Calculated properties

amorphous SiO2 surface with 1.4 free OH/nm², etch step (*O)SiF3 + H2O(g) → *OH + SiF3(OH)(g) (H2O breaking the last Si-O back bond; once the site has reacted with 2 HF), at the Si atom initially coordinated to three F at 1.56, 1.57 and 1.58 Å and one O at 1.59 Å, breaking the 1.59 Å bond, 1.45 nm² supercell | HSE06-D3(BJ)//r²SCAN+rVV10 (remark: not checked against measurements; one patch of a glass that a learned potential made; one site of one small amorphous model; the surface is metastable, as it has a lower form) | adsorption energy before reaction (negative if bound) -0.54 eV | reaction energy (from the separated reactants to the separated products) 0.45 eV | reaction energy (from the separated reactants to the adsorbed products, before desorption) -0.36 eV | desorption energy of the gaseous product 0.82 eV
(100)-oriented Si0.5Ge0.5 with a 2×1 surface whose dimer atoms each carry one Cl, etch step (*Si)2SiCl2 + HCl(g) → (*Si)SiCl3 + *SiH (HCl breaking the Si-Si back bond; once the site has reacted with 1 HCl), target Si starting with two Si–Cl bonds (2.06, 2.07 Å) and two Si–Si bonds (2.36, 2.38 Å), 2.38 Å bond severed, in-plane cell area 1.22 nm² | RPBE//r²SCAN+rVV10 (remark: not checked against measurements; includes the strain of a crowded layer; one random arrangement of the alloy) | adsorption energy before reaction (negative if bound) 0.07 eV | reaction energy (from the separated reactants to the product, at the best site found) 0.04 eV
H/Ge(100)-(2×1) with H-Ge-Ge-H dimers, etch step (*Ge)2(*GeH)GeH + HBr(g) → (*Ge)(*GeH)GeHBr + *GeH (HBr breaking the Ge-Ge back bond), 1.28 nm² supercell | RPBE//r²SCAN+rVV10 (remark: not checked against measurements) | adsorption energy before reaction (negative if bound) 0.15 eV | reaction energy (from the separated reactants to the product) 0.40 eV
clean (10-10) surface of AlN, reaction PH3(g) → PH2* + H* (dissociative adsorption; PH2 goes to the Al atom and H to the N atom) at two bonded surface atoms (bare Al and bare N), 1.23 nm² surface cell | HSE06-D3(BJ)//r²SCAN+rVV10 (remark: not checked against measurements) | adsorption energy before reaction (negative if bound) -1.28 eV | reaction energy (from the separated reactants to the product) -2.67 eV
otherwise H-terminated diamond (110) surface, reaction BH3(g) → BH2* + H* (dissociative adsorption) at two bonded surface atoms (bare C and bare C), surface cell area 1.07 nm² | HSE06-D3(BJ)//r²SCAN+rVV10 (remark: not checked against measurements) | adsorption energy before reaction (negative if bound) -1.51 eV | reaction energy (from the separated reactants to the product) -3.31 eV
clean (001) facet of monoclinic WO3, reaction H2O → OH* + H* (dissociative adsorption), surface cell area 1.08 nm² | RPBE//r²SCAN+rVV10 (remark: not checked against measurements) | adsorption energy before reaction (negative if bound) -0.38 eV | reaction energy (from the separated reactants to the product) 0.95 eV | reaction energy (from the separated reactants to the product, at the best site found) 0.82 eV
bare GaAs(110) surface, reaction PH3(g) → PH2* + H* (dissociative adsorption; PH2 goes to the Ga atom and H to the Bi atom) at two bonded surface atoms (bare Ga and bare Bi), surface cell area 1.35 nm² | RPBE//r²SCAN+rVV10 (remark: not checked against measurements) | adsorption energy before reaction (negative if bound) -0.14 eV | reaction energy (from the separated reactants to the product) 0.67 eV
bare (100) facet of NiO, etch step *Ni + *OH + HF(g) → *Ni-F + H2O(g) (HF turning OH into H2O; once the site has reacted with 1 HF), surface unit cell of 1.38 nm² | HSE06-D3(BJ)//r²SCAN+rVV10 (remark: not checked against measurements; no Hubbard U) | adsorption energy before reaction (negative if bound) -1.11 eV | reaction energy (from the separated reactants to the separated products) 0.46 eV
hydroxylated rutile SnO2(110) (4.7 terminal OH nm⁻², 4.7 bridging OH nm⁻²), reaction O-H* + TiCl4 → O-TiCl3* + HCl (first ligand exchange), surface cell area 1.29 nm² | RPBE//r²SCAN+rVV10 (remark: not checked against measurements; sensitive to the slab's thickness) | adsorption energy before reaction (negative if bound) 0.53 eV | reaction energy (from the separated reactants to the separated products) 0.38 eV | reaction energy (from the separated reactants to the adsorbed products, before desorption) 0.69 eV
β-Si3N4(0001) with 6.0 × 10¹⁴ NH2/cm² and 6.0 × 10¹⁴ NH/cm², etch step (*N)2(*NH)SiCl + H2O(g) → (*N)2(*NH)Si(OH) + HCl(g) (H2O replacing Cl), 1.50 nm² supercell | HSE06-D3(BJ)//r²SCAN+rVV10 with a CCSD(T) cluster correction (remark: not checked against measurements) | adsorption energy before reaction (negative if bound) -0.39 eV | reaction energy (from the separated reactants to the separated products) 0.04 eV | reaction energy (from the separated reactants to the adsorbed products, before desorption) -0.09 eV
fivefold-coordinated site on the α-AlF3 (01-12) surface, ligand transfer F* + B(CH3)3 → CH3* + BF(CH3)2, which hands CH3 to a top Al atom (originally bonded to 5 F), surface unit cell of 1.92 nm² | rev-vdW-DF2//r²SCAN+rVV10 (remark: not checked against measurements) | adsorption energy before reaction (negative if bound) -0.55 eV | reaction energy (from the separated reactants to the separated products) 1.16 eV | reaction energy (from the separated reactants to the adsorbed products, before desorption) 0.00 eV | desorption energy of the gaseous product 1.16 eV
hydroxyl-terminated β-Ga2O3(010), 5.8 terminal OH and 5.8 bridging OH per nm², reaction O-GaEt2* + H2O2 → O-GaEt(OEt)* + H2O (oxidant's insertion; following O-H* + GaEt3 → O-GaEt2* + C2H6; the grafted Ga is bonded to one O and one OH of the surface), surface cell area 1.37 nm² | ωB97M-V//r²SCAN+rVV10 (remark: not checked against measurements) | adsorption energy before reaction (negative if bound) -1.12 eV | reaction energy (from the separated reactants to the separated products) -4.36 eV | reaction energy (from the separated reactants to the separated products, at the best site found) -4.50 eV | reaction energy (from the separated reactants to the adsorbed products, before desorption) -4.95 eV | desorption energy of the gaseous product 0.59 eV
silicon (001)-2x1 passivated with chlorine except at the sites involved, reaction Si2Cl6(g) → Si2Cl5* + Cl* (dissociative adsorption) at the two atoms of one dimer (bare Si and bare Si), 2.36 nm² surface cell | RPBE//r²SCAN+rVV10 (remark: not checked against measurements) | adsorption energy before reaction (negative if bound) 0.46 eV | reaction energy (from the separated reactants to the product) -0.16 eV
clean Sc2O3(111) slab with the bixbyite structure, ligand transfer O* + Hacac → O-H* + acac*, which hands acac to a top Sc atom (originally bonded to 5 O), surface unit cell of 1.67 nm² | RPBE//r²SCAN+rVV10 (remark: not checked against measurements) | adsorption energy before reaction (negative if bound) 0.09 eV | reaction energy (from the separated reactants to the product) -0.44 eV | reaction energy (from the separated reactants to the product, in the surface's lowest form found) -1.10 eV
otherwise H-terminated 3C-SiC(001)-(2×1) surface, reaction SiHCl3(g) → SiCl3* + H* (dissociative adsorption) at the two atoms of one dimer (bare Si and bare Si), surface cell area 1.52 nm² | r²SCAN+rVV10 (remark: not checked against measurements) | adsorption energy before reaction (negative if bound) -0.51 eV | reaction energy (from the separated reactants to the product) -2.91 eV
hydroxylated hexagonal La2O3(0001), with 10.0 OH per nm², reaction O-H* + Zr(NEtMe)4 → O-Zr(NEtMe)3* + HNEtMe (first ligand exchange), 1.20 nm² cell | r²SCAN+rVV10 (remark: not checked against measurements) | adsorption energy before reaction (negative if bound) -1.98 eV | reaction energy (from the separated reactants to the separated products) -2.33 eV | reaction energy (from the separated reactants to the separated products, at the best site found) -2.48 eV | reaction energy (from the separated reactants to the adsorbed products, before desorption) -2.20 eV
uncovered InAs(110) surface, reaction H2 → H* + H* (dissociative adsorption), surface cell area 1.57 nm² | rev-vdW-DF2//r²SCAN+rVV10 (remark: not checked against measurements) | adsorption energy before reaction (negative if bound) -0.06 eV | reaction energy (from the separated reactants to the product) 0.53 eV | reaction energy (from the separated reactants to the product, at the best site found) 0.21 eV
fluorinated bixbyite In2O3(111) with 3.4 F/nm², ligand transfer F* + AlCl(CH3)2 → CH3* + AlFCl(CH3), which hands CH3 to a top In atom (originally bonded to 3 O and 3 F; already with 2 CH3 in place of as many F; already 2.7 Å from its original site), surface unit cell of 1.78 nm² | RPBE//r²SCAN+rVV10 (remark: not checked against measurements; the reagent may bind far more strongly at the surface's O) | adsorption energy before reaction (negative if bound) -1.22 eV
otherwise hydrogen-terminated Ge(001) 2x1 surface, reaction GaCl3(g) → GaCl2* + Cl* (dissociative adsorption; GaCl2 goes to the Sn atom and Cl to the Ge atom) at the two atoms of one dimer (bare Ge and bare Sn), surface cell area 2.56 nm² | rev-vdW-DF2//r²SCAN+rVV10 (remark: not checked against measurements) | adsorption energy before reaction (negative if bound) -1.64 eV | reaction energy (from the separated reactants to the product, at the best site found) -1.65 eV
H-terminated 3C-SiC(001)-(2×1), reaction Cl(g) + H* → HCl(g) (abstraction by a radical) at a surface Si atom, surface cell area 1.52 nm² | rev-vdW-DF2//r²SCAN+rVV10 (remark: not checked against measurements; an electron probably moves on adsorption; the surface has already gained unpaired spins) | adsorption energy before reaction (negative if bound) -1.34 eV
hydroxylated monoclinic HfO2(-111) with 2.3 terminal and 2.3 bridging OH/nm², reaction Fe(CO)5 → Fe(CO)4* + CO (neutral ligand's displacement), surface cell area 1.31 nm² | r²SCAN+rVV10 (remark: not checked against measurements) | adsorption energy before reaction (negative if bound) -0.93 eV | reaction energy (from the separated reactants to the separated products) 0.49 eV | reaction energy (from the separated reactants to the separated products, at the best site found) 0.22 eV | reaction energy (from the separated reactants to the adsorbed products, before desorption) -0.15 eV | desorption energy of the gaseous product 0.64 eV
ZnF2 (110), ligand transfer F* + Sn(acac)2 → acac* + SnF(acac), which hands acac to a top Zn atom (originally bonded to 5 F), surface unit cell of 1.65 nm² | r²SCAN+rVV10 (remark: not checked against measurements) | adsorption energy before reaction (negative if bound) -2.31 eV | reaction energy (from the separated reactants to the separated products) -0.71 eV
pristine (001) facet of monoclinic-phase ZrO2, etch step *ZrCl3 + *O + HCl(g) → *ZrCl3-Cl + *O-H (HCl splitting its H-Cl bond; once the site has reacted with 3 HCl), 1.07 nm² supercell | rev-vdW-DF2//r²SCAN+rVV10 (remark: not checked against measurements; the surface is metastable, as it has a lower form) | adsorption energy before reaction (negative if bound) -0.35 eV
hydroxylated (0001) surface of wurtzite-type ZnO, bearing 5.6 bridging OH groups per square nanometre, reaction O-SnBr3* + H2O → O-SnBr2(OH)* + HBr (co-reactant's ligand exchange; following O-H* + SnBr4 → O-SnBr3* + HBr; the grafted Sn is bonded to one O and one OH of the surface), surface cell area 1.08 nm² | ωB97M-V//r²SCAN+rVV10 (remark: not checked against measurements; the polar slab has an unscreened field; the reference surface relaxed to a lower form) | adsorption energy before reaction (negative if bound) -1.34 eV